monoclinic AlAgP<sub>2</sub>S<sub>6</sub>(001) surface [#5] by HSE06, with the vacuum from r²SCAN+rVV10 -> ionization energy (HSE06) 6.39 eV, EA (HSE06, most stable surface) 3.64 eV
hexagonal GaInO<sub>3</sub> [#194] by r²SCAN+rVV10 -> m<sub>e</sub>* 0.23 m_e